Calculated properties

Compound; Symmetry; Case; Method; Remark; Result; lab value
LiAg2Cl2Br; P3m1; +1.5% biaxial strain in the (0001) plane; DFT-PBEsol; doubtful; hole effective mass m_h* harmonically averaged over directions 0.781 m_e; -
Ga4TeSe2S; P3m1; -; PBE+D3(BJ); -; "hole effective mass m_h* harmonically averaged over directions 0.282 m_e; Voigt–Reuss–Hill shear modulus 19.00 GPa; aggregate Young's modulus Y (VRH) 47.17 GPa; C11 88.68 GPa; C12 23.24 GPa"; -
TiO2-II; Pbcn; +1% uniaxial strain along [001], other dimensions held; GFN1-xTB (tight binding); -; "hole effective mass m_h* harmonically averaged over directions 1.151 m_e; E_strained − E_unstrained 0.822 meV per atom; uniaxial tensile stress (negative in compression) 2.838 GPa"; unstrained TiO2 (anatase, I41/amd): hole mass 0.8 m_e (298 K)
AlGaLi2O4; C2/m; -; GLLB-SC; doubtful; hole effective mass m_h* harmonically averaged over directions 1.358 m_e; -
Al2LuScO6; I-42m; -; DFT-PBEsol; -; hole effective mass m_h* harmonically averaged over directions 1.119 m_e; -
ordered Hf0.25Ti0.75O2; Immm; +0.75% biaxial strain in the (001) plane; GLLB-SC; -; hole effective mass m_h* harmonically averaged over directions 2.322 m_e; -
ordered AlTe0.5Se0.5; R3m; -; TPSS; -; hole effective mass m_h* harmonically averaged over directions 0.361 m_e; -
rhombohedral In2O3; -; -; GLLB-SC; doubtful; hole effective mass m_h* harmonically averaged over directions 1.430 m_e; -